Computed values

compound	symmetry	measured	method	result
Hf3MoZn2	Cmmm, orthorhombic	-	r2SCAN	theoretical density 11.69 g/cc; energy above the convex hull of competing phases 5 meV/atom; atomization energy per atom 4.83 eV per atom; density of states at the Fermi level 0.76 per eV per atom
Ga4SnSb2Se	I-4, tetragonal	-	r2SCAN+rVV10	theoretical density 5.42 g/cc; energy above the convex hull of competing phases 58 meV/atom; atomization energy per atom 3.18 eV per atom
Rb2AgVTe4	Fddd, orthorhombic	-	r2SCAN	theoretical density 4.66 g/cc; energy above the convex hull of competing phases 16 meV/atom; atomization energy per atom 3.00 eV per atom
Al16SbAs15S48	Cm, monoclinic	-	optB86b-vdW	theoretical density 3.10 g/cc; energy above the convex hull of competing phases 45 meV/atom
NaSrAu2In2	Pmn2_1, orthorhombic	-	r2SCAN	theoretical density 8.18 g/cc; energy above the convex hull of competing phases -8 meV/atom; atomization energy per atom 3.00 eV per atom; density of states at the Fermi level 0.40 per eV per atom
gamma-Ni2SiO4	-	density 5.35 g/cm³ (spinel, 298 K, X-ray)	r2SCAN+U	theoretical density 5.32 g/cc; energy above the convex hull of competing phases -7 meV/atom
FeSb3O7	C222_1, orthorhombic	-	r2SCAN+rVV10	theoretical density 6.41 g/cc; energy above the convex hull of competing phases 232 meV/atom; atomization energy per atom 4.37 eV per atom
Tb3CuGeSe7	P6_3, hexagonal	density 6.985 g/cm³ (hexagonal, calculated from X-ray cell)	HSE06	theoretical density 6.90 g/cc; energy above the convex hull of competing phases -4 meV/atom